compound & symmetry & case & theory & result \\
\hline
tetragonal HfZr2Cu & P4/mmm & neutral Zr_Cu defect, supercell of 32 atoms & HISS & near-Fermi-level density of states (DOS, window half-width ≈ 0.4 eV) 0.811 states/eV per atom \\
La5YIn6 & C2/m & neutral In vacancy (next to 6 In, 7 La and 1 Y), 24-atom cell & optPBE-vdW & near-Fermi-level density of states (DOS, window half-width ≈ 0.4 eV) 0.878 states/eV per atom \\
orthorhombic Nb3TaCo4Si4 & Pmm2 & - & DFT (r2SCAN) & near-Fermi-level density of states (DOS, window half-width ≈ 0.4 eV) 0.666 states/eV per atom; DOS spin polarization near E_F -22.72 %; maximum local spin moment 1.382 μ_B \\
tetragonal Ca2MnPd7P3 & I-4m2 & neutral V_Pd defect (site 1 of 4), supercell of 26 atoms & DFT (PBEsol) & near-Fermi-level density of states (DOS, window half-width ≈ 0.4 eV) 0.444 states/eV per atom; DOS spin polarization near E_F 4.46 %; cell spin magnetic moment 8.926 μ_B; maximum local spin moment 4.101 μ_B \\
rhombohedral Y8Si3PTe4 & R-3m & neutral Si_i defect, supercell of 32 atoms & DFT (PBEsol) & near-Fermi-level density of states (DOS, window half-width ≈ 0.4 eV) 0.305 states/eV per atom \\
WAl5 & P6322 & - & hybrid DFT (HSE06) & near-Fermi-level density of states (DOS, window half-width ≈ 0.4 eV) 0.156 states/eV per atom \\
orthorhombic MgSbAs & Cmc21 & - & DFT (r2SCAN) & near-Fermi-level density of states (DOS, window half-width ≈ 0.4 eV) 0.134 states/eV per atom; enthalpy of mixing ΔH_mix from the Cmce end members MgSb2 and MgAs2 15.95 meV/atom \\
cubic NbCo5 & F-43m & neutral B_i defect, supercell of 24 atoms & hybrid DFT (HSE06) & near-Fermi-level density of states (DOS, window half-width ≈ 0.4 eV) 0.380 states/eV per atom; DOS spin polarization near E_F -7.95 %; cell spin magnetic moment 32.95 μ_B; maximum local spin moment 2.048 μ_B \\
hexagonal Sc2TeSe & P63/mmc & I_Te defect, substituted fraction x = 1/8 & DFT (r2SCAN) & near-Fermi-level density of states (DOS, window half-width ≈ 0.4 eV) 0.496 states/eV per atom \\
tetragonal Hg2Mg2S3Te & P4mm & - & DFT-LDA & near-Fermi-level density of states (DOS, window half-width ≈ 0.4 eV) 0.152 states/eV per atom \\
orthorhombic Pt4In7Fe & Amm2 & pair in the middle configuration & TM & near-Fermi-level density of states (DOS, window half-width ≈ 0.4 eV) 0.501 states/eV per atom; DOS spin polarization near E_F -29.54 %; cell spin magnetic moment 6.099 μ_B; maximum local spin moment 3.143 μ_B \\
trigonal AuCuIn2Sn4 & P3m1 & neutral Sn_Cu defect, supercell of 32 atoms & r2SCAN+SOC & near-Fermi-level density of states (DOS, window half-width ≈ 0.4 eV) 0.395 states/eV per atom \\